First-principles data

HSEsol run on CaSr3H6F2 in F-43m finished: calculated band-gap energy = 2.97 eV
DFT (r2SCAN) run on Cr4GdNaS8 in Pmn21, (010)-oriented surface finished: surface energy = 0.54 J m-2
DFT (r2SCAN) run on ReTaBaNaO6 in P63mc, (10-10)-oriented surface finished: ionization potential = 3.34 eV
DFT (r2SCAN) run on SrTcO3 in Pm-3m finished: volume per atom = 12.4 A^3/atom
DFT (r2SCAN) run on Fe3Ga3Ge4 in Im-3m finished: incompressibility = 98 GPa
DFT (r2SCAN) run on Zn5O4 in Cm finished: calculated density = 5.87 g/cm3, E_compound − E_competing phases = 25 meV per atom, E_coh per atom = 3.51 eV/atom, total DOS at the Fermi energy = 0.05 per eV per atom
DFT (r2SCAN) run on Pa2GeS in P4/mmm finished: incompressibility = 123 GPa
r²SCAN+U run on NiIn2GeO6 in R3 finished: calculated minimum vertical gap between the valence and conduction bands = 2.19 eV